Simulation summary

With DFT-LDA, we obtain for aluminum phosphide in #194 an atomic volume of 19 Å^3/atom.
With GFN1-xTB (tight binding), we obtain for Ge5Si2 in R3m (at 4.5 GPa) (remark: doubtful: the gap is so narrow that the bands may be crossed or inverted) a calculated band-gap energy of 0.1 eV.